First-principles data

* C54 TiSi<sub>2</sub>, +1.6% biaxial strain in the (100) plane: HSEsol electronic DOS in a window of about ±0.2 eV centered on the Fermi energy 0.299 states/eV per atom
* trigonal WZr<sub>2</sub>S<sub>3</sub>Se<sub>3</sub> (space group P3m1): DFT-HSE06 electronic DOS in a window of about ±0.2 eV centered on the Fermi energy 0.172 states/eV per atom
* orthorhombic TiNi<sub>2</sub> (space group Cmcm): DFT (LDA) (remark: doubtful: the average over energy may be far from the value at the Fermi level itself, and can even change the other way) electronic DOS in a window of about ±0.2 eV centered on the Fermi energy 0.895 states/eV per atom
* tetragonal TaGe<sub>2</sub> (space group I4/mmm): HISS electronic DOS in a window of about ±0.2 eV centered on the Fermi energy 0.204 states/eV per atom, mean Fermi speed 10.46 10⁵ m/s
* rhombohedral Tl<sub>2</sub>Ga<sub>2</sub>AlSb<sub>5</sub> (space group R3m): DFT-HSE06 electronic DOS in a window of about ±0.2 eV centered on the Fermi energy 0.024 states/eV per atom
* tetragonal V<sub>2</sub>CuSi (space group P4/mmm): DFT-HSE06 electronic DOS in a window of about ±0.2 eV centered on the Fermi energy 0.328 states/eV per atom, Voigt–Reuss–Hill shear modulus 58.31 GPa, isotropic Young's modulus in the Voigt–Reuss–Hill (VRH) scheme 159.2 GPa, c<sub>11</sub> 225.2 GPa, c<sub>12</sub> 220.3 GPa, c<sub>13</sub> 135.4 GPa
* orthorhombic NiCu<sub>5</sub>Sn<sub>2</sub> (space group Amm2), on the lattice of AgCu5Sn2: DFT-HSE06 (remark: doubtful) electronic DOS in a window of about ±0.2 eV centered on the Fermi energy 0.293 states/eV per atom
* NaRhF6 (space group R-3): BLYP electronic DOS in a window of about ±0.2 eV centered on the Fermi energy 0.871 states/eV per atom, spin polarisation near the Fermi level -100 %, maximum site-projected spin moment 1.173 μB
* famatinite Cu3SbS4 (space group I-42m), +1% uniaxial strain along [100]: DFT-PBEsol electronic DOS in a window of about ±0.2 eV centered on the Fermi energy 0.270 states/eV per atom, strain-induced change in total energy 0.305 meV/atom, σ (uniaxial, tension positive) 0.498 GPa
* hexagonal Sr<sub>2</sub>NiCuSb<sub>2</sub> (space group P-6m2), +2.4% biaxial strain in the (0001) plane: HISS+SOC electronic DOS in a window of about ±0.2 eV centered on the Fermi energy 0.238 states/eV per atom, strain-induced change in total energy 13.62 meV/atom, average in-plane stress (tensile positive) 3.378 GPa
* MgTaNi2 (space group Fm-3m), on the lattice of MgTaRu2: WC electronic DOS in a window of about ±0.2 eV centered on the Fermi energy 0.930 states/eV per atom, mean Fermi speed 3.103 10⁵ m/s, maximum site-projected spin moment 0.000 μB
* cubic PtIn<sub>4</sub> (space group Pm-3m): HISS+SOC electronic DOS in a window of about ±0.2 eV centered on the Fermi energy 0.443 states/eV per atom
* trigonal TiWVC<sub>3</sub> (space group P3m1), +1% biaxial strain in the (10-10) plane, other dimensions held: PBEsol+SOC electronic DOS in a window of about ±0.2 eV centered on the Fermi energy 0.499 states/eV per atom
* cubic LaAu<sub>2</sub>Cd (space group Fm-3m): HSE12s electronic DOS in a window of about ±0.2 eV centered on the Fermi energy 0.710 states/eV per atom, mean Fermi speed 6.327 10⁵ m/s
* trigonal ordered Ti<sub>0.5</sub>Zr<sub>0.5</sub>S<sub>0.5</sub>Se<sub>1.5</sub> (space group P3m1): rVV10 electronic DOS in a window of about ±0.2 eV centered on the Fermi energy 0.474 states/eV per atom, Voigt–Reuss–Hill shear modulus 13.83 GPa, isotropic Young's modulus in the Voigt–Reuss–Hill (VRH) scheme 37.18 GPa, c<sub>11</sub> 113.0 GPa, c<sub>12</sub> 43.55 GPa, c<sub>13</sub> 15.25 GPa
* trigonal NbPt<sub>2</sub>Se<sub>3</sub>Te<sub>3</sub> (space group P3m1): DFT-r2SCAN electronic DOS in a window of about ±0.2 eV centered on the Fermi energy 0.370 states/eV per atom
* hexagonal BaAuO<sub>2</sub> (space group P6<sub>3</sub>/mmc), +3.38% shear strain between [0001] and [11-20]: HISS electronic DOS in a window of about ±0.2 eV centered on the Fermi energy 1.444 states/eV per atom, strain-induced change in total energy 0.708 meV/atom, tangential stress 0.290 GPa
* orthorhombic BiCuO<sub>4</sub> (space group Cmmm): LDA (VWN) electronic DOS in a window of about ±0.2 eV centered on the Fermi energy 0.401 states/eV per atom
* tetragonal Hf<sub>2</sub>Si (space group I4/mcm), +2.4% biaxial strain in the (001) plane: SCAN (remark: doubtful) electronic DOS in a window of about ±0.2 eV centered on the Fermi energy 0.336 states/eV per atom
* tetragonal SnNI (space group P4/nmm), on the lattice of CeNI: rVV10 electronic DOS in a window of about ±0.2 eV centered on the Fermi energy 0.870 states/eV per atom
* tetragonal Y<sub>3</sub>AgZn<sub>2</sub> (space group P4/mmm): HISS electronic DOS in a window of about ±0.2 eV centered on the Fermi energy 0.607 states/eV per atom
* TaCu2In (space group Fm-3m), +3% biaxial strain in the (110) plane: DFT-HSE06 electronic DOS in a window of about ±0.2 eV centered on the Fermi energy 0.372 states/eV per atom, mean Fermi speed 4.299 10⁵ m/s, strain-induced change in total energy 19.24 meV/atom, average in-plane stress (tensile positive) 6.232 GPa
* cubic AuCuZnAl (space group F-43m): mBEEF electronic DOS in a window of about ±0.2 eV centered on the Fermi energy 0.175 states/eV per atom, mean Fermi speed 14.66 10⁵ m/s
* Y4AgAl3 (space group I4/mmm): LDA (VWN) electronic DOS in a window of about ±0.2 eV centered on the Fermi energy 0.636 states/eV per atom